First-principles data

Q: What does HSE06 hybrid DFT give for TaRhNi2 intermetallic in P4/mmm?
A: The bulk modulus B is 257 GPa.